r2SCAN with a full core hole predicts that an O atom (neighbours Ga at 1.88 Å (which has 4 O), Ga at 2.00 Å (6 O), In at 2.27 Å (6 O), In at 2.43 Å (6 O)) in a-In-Ga-O (cation ratio In:Ga = 1:1) (undefected host, quenched structure no. 6, broadening width 1 eV, energies corrected to reproduce the experimental peak in ZnO) (remark: not checked against measurements; a learned potential made the glass) has a σ_peak (O K-edge absorption, 1st of 2 peaks) of 1.07 Mb and an O K-edge XAS peak cross-section (peak 2 of 2) of 0.89 Mb.